First-principles data

Q: What does r2SCAN give for tetragonal CoNi₂Pd₄Sb (P4/mmm)?
A: The volume is 14.2 Å³/atom.

Task: estimate the PET-OMAD-S (machine-learned potential) result for monoclinic Ag₆ZnGa₅ (C2/m).
Answer: volume 16.3 Å³/atom

Task: estimate the PBEsol result for trigonal WMo₂AlN₄ (P3m1).
Answer: volume 11.3 Å³/atom

Q: What does PET-OMAD-S (machine-learned potential) give for tetragonal Ta₄W₅ (I4/mmm)?
A: The volume is 16.5 Å³/atom.

Q: What does BLYP give for Cd2TeSe (P-4m2)?
A: The volume is 34.3 Å³/atom.

Q: What does PBEsol give for orthorhombic Au₄Cu₂ZrPbTe₈ (Amm2)?
A: The volume is 29.9 Å³/atom.

Task: estimate the r2SCAN result for orthorhombic Hf₂ZrCoNi₂Al₃ (Amm2).
Answer: volume 15.5 Å³/atom

Q: What does HSE06+D3(BJ) give for HfSn2S2Te3Se (P1) (remark: doubtful: it relaxed to a cell whose proportions differ from the given one's by over 8%)?
A: The volume is 26.8 Å³/atom.